With rev-vdW-DF2, we obtain for HCOOH on Ru(0001) with 5.9 preadsorbed CO per nm² (lateral cell area: 1.02 nm²) a nearest surface Ru distance from adsorbate O of 2.25 angstrom, a max. O-C bond length (adsorbate) of 1.34 angstrom, an intra-adsorbate C–H bond length of 1.10 angstrom and an intra-adsorbate O–H bond length of 1.01 angstrom.